First-principles data

With HSE06, we obtain for Zn₁₀Ti₁₉O₄₈ (space group C2) a theoretical Eg of 4.2 eV. Calculations on SrBi₂O₆ (space group P-31m) with HSE06 yield a theoretical Eg of 2.9 eV. Experimentally, it has a band gap of 1.93 eV (PbSb2O6 type). With DD-RSH-CAM, we obtain for KDySiO₄ (space group Pnma) (remark: 4f levels left out) a theoretical Eg of 8.1 eV. With HSE06 with spin-orbit coupling, we obtain for SnO (space group Pca2₁) a theoretical Eg of 2.2 eV. Measurements on SnO (P4/nmm) find a band gap of 0.7 eV (indirect, optical absorption). With HSE06, we obtain for Sc₂AlSiSe₄ (space group P-3m1) a theoretical Eg of 1.0 eV. With HSE06, we obtain for AgBi₁₅O₈F₃₂ (space group P1) a theoretical Eg of 2.5 eV. Calculations on K₇Sc₈SbSe₁₈ (space group C2/m) with r2SCAN+rVV10 yield a theoretical Eg of 0.1 eV. Calculations on Ta2Ir2GaSb (space group I-42d) with HSE06 yield a theoretical Eg of 1.4 eV.